First-principles data

With DFT-r2SCAN, we obtain for Sb at the Σ3 (111)[1-10] symmetric tilt grain boundary of bcc Mo (solute on the Mo site 2.9 Å away from the interface plane, boundary area of 0.69 nm² per solute atom) (remark: this method missed its lab check) an E_seg relative to a substitutional site in bulk Mo (negative if bound) of -0.11 eV.